Simulation summary

AM05 predicts that NbFeIr6 in P-6m2 (remark: not the ground state; doubtful: it includes the strain energy of another functional's geometry) has an enthalpy of mixing ΔH_mix from the P63/mmc end members NbIr3 and FeIr3 of 31.39 meV per atom.